Compound	Space group	System	Method	¹¹B quadrupolar coupling constant C_Q [MHz]	Spin density integrated over the atom's Voronoi cell [electrons]
BN	F-43m, no. 216	N-on-B antisite, charge -1, spin 1/2, about Cs symmetry, nucleus: B with 4 N at 1.55 to 1.61 Å, 3.11 Å from the atom with the most spin, mean of 2 alike	r2SCAN on HSE06 geometries	0.53	0.004